Crystal  Space group  System  Functional  Remark  Result
CoPtNi4  Cmmm  -  HSE06  doubtful: the cell isn't fully relaxed  near-Fermi-level density of states (DOS, window half-width ≈ 0.4 eV) 0.311 states/eV per atom; spin polarisation of the electronic states near the Fermi level -33.60 %; highest spin magnetic moment among all atomic sites 2.319 μB
trigonal Al3 Cu1 Ni1 Pt1  #156  -  HSE06  -  near-Fermi-level density of states (DOS, window half-width ≈ 0.4 eV) 0.213 states/eV per atom
hexagonal Mo3 Nb1 S4 Se4  #187  Sb replacing Mo (next to 3 S and 3 Se), dopant: Sb, 8.33%  vdW-DF2  -  near-Fermi-level density of states (DOS, window half-width ≈ 0.4 eV) 0.341 states/eV per atom
monoclinic Ag2 Si4 Y3  #12  neutral vacant Ag site, cell size N_atoms = 27  HISS  -  near-Fermi-level density of states (DOS, window half-width ≈ 0.4 eV) 0.260 states/eV per atom